r2SCAN ΔSCF on r2SCAN+rVV10 geometries run on (-111)-oriented monoclinic HfO2 after surface hydroxylation (2.3 × 10¹⁴ terminal and 2.3 × 10¹⁴ bridging OH groups/cm²), W atom (in C10H24N3W; bonded to 3 N, and to 2 O of the surface) of the adsorbed product of the step O-H* + W(NtBu)2(NMe2)2 → O-W(NtBu)2(NMe2)* + HNMe2, surface concentration Γ = 0.76 nm⁻² (remark: its lab check passed, but had no case like this; its calibration, in a metal, may not carry over; the product may have lower forms; less sure for a transition metal in a compound) finished: BE(W 4f7/2) relative to E_vac of the surface prior to adsorption (single-line experimental calibration) = 38.72 eV
HSE06 ΔSCF on r2SCAN+rVV10 geometries run on a-Al2O3 (7.2 F/nm²), W atom (bonded to 6 C) of intact adsorbed W(CO)6, surface concentration Γ = 0.90 nm⁻² (remark: its lab check passed, but had no case like this; one small patch, and a learned potential made the glass; the surface is metastable, as it has a lower form; its calibration, in a metal, may not carry over; less sure for a transition metal in a compound) finished: BE(W 4f7/2) relative to E_vac of the surface prior to adsorption (single-line experimental calibration) = 38.30 eV
r2SCAN ΔSCF on r2SCAN+rVV10 geometries run on clean anatase TiO2(101), W atom (bonded to 6 C) of intact adsorbed W(CO)6, surface concentration Γ = 0.86 nm⁻² (remark: its lab check passed, but had no case like this; its calibration, in a metal, may not carry over; less sure for a transition metal in a compound) finished: BE(W 4f7/2) relative to E_vac of the surface prior to adsorption (single-line experimental calibration) = 37.86 eV
LAK ΔSCF on r2SCAN geometries run on orthorhombic Hf0.5Zr0.5O2 sandwiched between W(001) electrodes with 6.0 additional O atoms/nm², W atom (bonded to 1 N at 1.90 Å, 1 O at 1.94 Å and 5 W at 2.61 to 3.27 Å; bonded to the added N; in the electrode's outer plane that the polarization points towards) at interstitial N (in the electrode's outer plane that the polarization points towards) in a stack (remark: atoms' shifts narrowly missed their lab check; one small model of the interface; the stack has a lower, rebuilt form; atoms move off their sites) finished: W 4f7/2 XPS peak position in binding energy (E_F = 0, calibrated to one measured peak) = 31.58 eV, ΔE_B(W 4f) relative to the electrode-interior average without the defect = 0.55 eV
RPBE ΔSCF on r2SCAN+rVV10 geometries run on adsorbate-free W (110) facet, surface W atom (bonded to 10 W, and to C of the adsorbate; level with the adsorbate-free surface's top heavy atom; one of 2 alike) beside intact adsorbed benzaldehyde, surface concentration Γ = 0.88 nm⁻² (remark: its lab check passed, but had no case like this) finished: BE(W 4f7/2) relative to the Fermi edge with single-line experimental calibration = 31.21 eV, XPS chemical shift of W 4f7/2 from the substrate component = -0.18 eV
PBEsol ΔSCF on r2SCAN+rVV10 geometries run on bare TiN(100), W atom (in F4W; bonded to 4 F, and to N and 2 Ti of the surface) of the adsorbed product of the step WF5* → WF4* + F* (earlier: WF6 dissociates at its bond to F), coverage 0.86 per nm² (remark: its lab check passed, but had no case like this; its calibration, in a metal, may not carry over; the product may have lower forms; less sure for a transition metal in a compound) finished: BE(W 4f7/2) relative to the Fermi edge with single-line experimental calibration = 32.26 eV
RPBE ΔSCF on r2SCAN+rVV10 geometries run on bare Ir(111), W atom (in Cl3W; bonded to 3 Cl, and to 4 Ir of the surface) of the adsorbed product of the step WCl4* → WCl3* + Cl* (earlier: WCl5 dissociates at its bond to Cl), coverage 0.98 per nm² (remark: its lab check passed, but had no case like this; its calibration, in a metal, may not carry over; the product may have lower forms; less sure for a transition metal in a compound) finished: BE(W 4f7/2) relative to the Fermi edge with single-line experimental calibration = 32.27 eV
PBEsol ΔSCF on r2SCAN geometries run on amorphous Al2O3 between W(110) electrodes, W atom (bonded to 2 O at 2.08 to 2.33 Å and 6 W at 2.68 to 3.22 Å; in the electrode's outer plane) in a stack (remark: atoms' shifts narrowly missed their lab check; one small model of the interface; the stack has a lower, rebuilt form) finished: W 4f7/2 XPS peak position in binding energy (E_F = 0, calibrated to one measured peak) = 31.50 eV, ΔE_B(W 4f) relative to the mean line inside the electrode = 0.35 eV, initial-state (IS) term of the W 4f core-level shift (CLS) with the mean line inside the electrode set to zero = 0.52 eV, W 4f final-state shift (screening part only) relative to the electrode-interior mean = -0.17 eV